With WC, we obtain for the (11-20) surface of CsKBr2 in R-3m (9.9 Å film) (remark: doubtful: it includes the strain energy of another functional's geometry) a surface energy of 0.18 J/m2.
With GGA-PBEsol, we obtain for the (001) surface of Co2NiCu2 in Immm, orthorhombic (film 6.2 angstroms in thickness) a surface energy of 3.19 J/m2.
Calculations on the (100) surface of TiNiGeSi in Pmn21, orthorhombic (film 5.7 angstroms in thickness) with GGA-PBEsol yield a surface energy of 1.45 J/m2.
Calculations on the (11-20) surface of theta-TaN in P-6m2 (8.9 Å film) with LDA (remark: doubtful: it includes the strain energy of another functional's geometry) yield a surface energy of 3.58 J/m2.
With GGA-PBEsol, we obtain for the (010) surface of ordered Ta0.5Nb0.5C in C2/m, monoclinic (film 7.9 angstroms in thickness) a surface energy of 3.59 J/m2.
Calculations on the (001) surface of MgO in Fm-3m (8.5 Å film) with PET-OMAD-S (machine-learned potential) yield a surface energy of 0.98 J/m2. Experiment gives it a surface energy of 1.15 J/m² ((001) face, extrapolated to 0 K).
Calculations on the (100) surface of TaAsP in C2/m, monoclinic (film 11.9 angstroms in thickness) with GGA-PBEsol yield a surface energy of 1.82 J/m2.
Calculations on the (010) surface of TiNbO4 in Pnc2, orthorhombic (film 4.7 angstroms in thickness) with MACE-MPA-0 (machine-learned potential) yield a surface energy of 1.01 J/m2.
With PET-MAD-S 1.6 (machine-learned potential), we obtain for the (010) surface of Y2O3 (yttrium oxide) in Pbcn, orthorhombic (film 8.7 angstroms in thickness) a surface energy of 1.68 J/m2. In experiments on Y2O3 (cubic, Ia-3), the mean surface energy is 1.66 J/m² (surface enthalpy).
Calculations on the (11-20) surface of HfMoN2 in P-6m2, hexagonal (film 5.5 angstroms in thickness) with GGA-PBEsol (remark: doubtful: it includes the strain energy of another functional's geometry) yield a surface energy of 1.27 J/m2.
With PET-OMat-S (machine-learned potential), we obtain for the (11-20) surface of Cd3S2Se in P3m1, trigonal (film 8.5 angstroms in thickness) a surface energy of 0.30 J/m2.
Calculations on the (001) surface of Ru2GeSi in P21 (4.8 Å film) with PET-OMat-S (machine-learned potential) yield a surface energy of 1.95 J/m2.
Calculations on the (110) surface of TiSnS4 in Imma (10.2 Å film) with rSCAN (remark: doubtful: it includes the strain energy of another functional's geometry) yield a surface energy of 0.33 J/m2.
With GGA-PBEsol, we obtain for the (001) surface of FeB-type zirconium monosilicide (film 7.9 angstroms in thickness) a surface energy of 2.52 J/m2.
Calculations on the (111) surface of Pd (palladium) (film 11.2 angstroms in thickness) with EAM (force field) yield a surface energy of 1.22 J/m2. Experiment gives Pd (fcc, Fm-3m) a mean surface energy of 2.1 J/m².
With RPBE, we obtain for the (0001) surface of beta-silicon nitride (film 5.8 angstroms in thickness) (remark: doubtful: it includes the strain energy of another functional's geometry) a surface energy of 2.44 J/m2. Experimentally, Si3N4 (phase not stated) has a mean surface energy of 1.8 J/m² (powder, clean, not oxidised).
With GGA-PBE, we obtain for the (010) surface of CoNiF4 in Cmmm, orthorhombic (film 13.3 angstroms in thickness) a surface energy of 0.46 J/m2.
Calculations on the (010) surface of Fe3NiSi2 in Amm2, orthorhombic (film 7.8 angstroms in thickness) with PET-OMat-S (machine-learned potential) yield a surface energy of 1.50 J/m2.
Calculations on the (100) surface of HfTiO4 in P-421m (7.1 Å film) with GGA-PBEsol yield a surface energy of 1.13 J/m2.
Calculations on the (0001) surface of β-tin nitride (film 8.6 angstroms in thickness) with PBE+D3 yield a surface energy of 1.58 J/m2.
With LDA, we obtain for the (001) surface of rock-salt PbS in Fm-3m (11.7 Å film) a surface energy of 0.30 J/m2.
With GGA-PBEsol, we obtain for the (11-20) surface of AlN (aluminum nitride) (film 7.8 angstroms in thickness) a surface energy of 2.43 J/m2.
Calculations on the (110) surface of ordered Hf0.5Zr0.5O2 in I41/a, tetragonal (film 7.1 angstroms in thickness) with PET-MAD-S 1.6 (machine-learned potential) yield a surface energy of 1.23 J/m2.
With PET-OMat-S (machine-learned potential), we obtain for the (010) surface of ScInN2 in C2/m (8.1 Å film) a surface energy of 1.99 J/m2.
Calculations on the (010) surface of Os2P2NCl in Pc, monoclinic (film 16.8 angstroms in thickness) with PET-OMAD-S (machine-learned potential) yield a surface energy of 0.42 J/m2.
Calculations on the (110) surface of CoNiSi in F-43m, cubic (film 7.6 angstroms in thickness) with GGA-PBE yield a surface energy of 1.34 J/m2.
With MACE-MPA-0+D3(BJ) (machine-learned potential), we obtain for the (010) surface of Nb2O5 (niobium pentoxide) in Pmmn, orthorhombic (film 12.9 angstroms in thickness) a surface energy of 0.91 J/m2.
Calculations on the (0001) surface of Mo3InSe3 in P63/m, hexagonal (film 4.5 angstroms in thickness) with r²SCAN (remark: doubtful: it includes the strain energy of another functional's geometry) yield a surface energy of 0.88 J/m2.
Calculations on the (001) surface of MoCo2B4 in Immm, orthorhombic (film 18.5 angstroms in thickness) with LDA yield a surface energy of 2.86 J/m2.
Calculations on the (100) surface of orthorhombic zinc silicon nitride (film 10.5 angstroms in thickness) with PET-OMat-S (machine-learned potential) yield a surface energy of 1.84 J/m2.
With GGA-PBE, we obtain for the (100) surface of HgGeSe2 in Pmn21, orthorhombic (film 5.9 angstroms in thickness) (remark: doubtful: it includes the strain energy of another functional's geometry) a surface energy of 0.28 J/m2.
Calculations on the (0001) surface of WPb2 in P6222 (7.6 Å film) with PET-MAD-S 1.6 (machine-learned potential) yield a surface energy of 0.56 J/m2.